Calculated properties

DFT (PBEsol) gives a (110)-oriented fluorite neptunium dioxide surface (9.4 Å film) a largest atomic spin magnetic moment of 2.615 μB.